* AlPSe3 (C2/m), As_P center, 1 in every 6 substituted: HSE06+D3(BJ) theoretical widest gap near the Fermi level 1.409 eV, theoretical gap between filled and empty levels 1.409 eV
* T′-phase lanthanum copper oxide, Se_Cu center, 1 in every 5 substituted: PBEsol+DMFT largest lasting moment of a d shell in the paramagnet 0.113 μB, largest instantaneous moment of a d shell 0.684 μB
* ScV2 (I4/mmm), (100) surface, 7.9 Å film: r2SCAN meta-GGA work function 3.18 eV
* CaO5V2 (Pmmn): HSE06 hybrid DFT (remark: not the ground state; doubtful) theoretical widest gap near the Fermi level 3.112 eV
* CuFeGa2Hf2Ir2 (P-4m2), Zr_Hf center, 25% Zr substitution: rVV10 density of states within about 0.4 eV of the Fermi level 0.459 states/eV per atom, spin polarisation near the Fermi level 27.59 %
* AlGaLa (P6_3/mmc), Si_Al center, 1 in every 8 substituted: BEEF-vdW density of states within about 0.4 eV of the Fermi level 0.597 states/eV per atom
* AlGaLa2Si4 (Amm2): HSE12s volume 20.4 Å³ per atom
* Ba2O6SnTi (Fm-3m), Pb_Ba center, 1 in every 8 substituted: HSE06 hybrid DFT substitution energy 4.54 eV
* NTi3Zn3 (Fd-3m), Cu_Zn center (12-fold site), 1 in every 12 substituted: HSE06 hybrid DFT density of states within about 0.4 eV of the Fermi level 0.509 states/eV per atom
* SrBi2O6 (P-31m): r2SCANh (remark: doubtful) theoretical widest gap near the Fermi level 2.508 eV; vs experimental value: optical gap = 2.0 eV (diffuse reflectance)
* CNbSe2Ta (Cm): DFT-LDA (remark: doubtful: it includes the strain energy of another functional's geometry) energy of mixing from Nb2CSe2 and Ta2CSe2 in the R-3m structure -2.677 meV/atom
* GeNi3Sc2Sn (Pm): DFT (PBEsol) density of states within about 0.4 eV of the Fermi level 0.642 states/eV per atom, energy of mixing from Sc2Ni3Sn2 and Sc2Ni3Ge2 in the R3m structure 11.15 meV/atom
* PdPt2Sr6 (P-31m): MACE-MPA-0 (machine-learned potential) formation energy -0.59 eV per atom
* CdMgS2Se4Zn4 (P1): DFT (PBEsol) volume 22.7 Å³ per atom
* O8PVY2 (I-4m2), F_O center (next to 1 P), 1 in every 24 substituted: r2SCAN meta-GGA substitution energy 1.07 eV
* YbCrO3 orthochromite, S_O center (5-fold site), 1 in every 24 substituted: r2SCAN meta-GGA (remark: 4f levels left out; 4f moments left out) net spin moment of the cell 24 μB, largest spin moment on one atom 2.829 μB
* Nb8Ni (I4/mmm), (100) face, film thickness 9.6 Å: r2SCAN meta-GGA surface energy 2.62 J/m²
* Al4Ir5Zn (P4/mmm): PET-OMat-S (machine-learned potential) elastic constant C44 121.5 GPa, Poisson's ratio (Hill average) 0.274, longitudinal speed of sound in a polycrystal 5.259 km/s, transverse speed of sound in a polycrystal 2.933 km/s, elastic Debye temperature 405.9 K
* CdMg2S2Se (Cmc2_1), (010) face, film thickness 10.7 Å: MACE-MPA-0 (machine-learned potential) surface energy 0.41 J/m²
* Ru4CoAl5 (P4/mmm), (110) surface, 4.2 Å film: PET-OMat-S (machine-learned potential) surface energy 2.19 J/m²
* Sn5Ge5Si2 (P3m1), Pb substituting for Ge (site 1 of 5), 1 in 15: DFT (PBEsol) substitution energy 0.71 eV
* Rh2Sn (Pnma), (110) face, film thickness 10.0 Å: HSE06 hybrid DFT density of states within about 0.2 eV of the Fermi level 0.483 states/eV per atom
* K2Na2O4Th (C2/m), (001) face, film thickness 14.2 Å: MACE-MPA-0 (machine-learned potential) surface energy 0.21 J/m²
* FeSiY (P4/nmm): AM05 density of states within about 0.2 eV of the Fermi level 0.968 states/eV per atom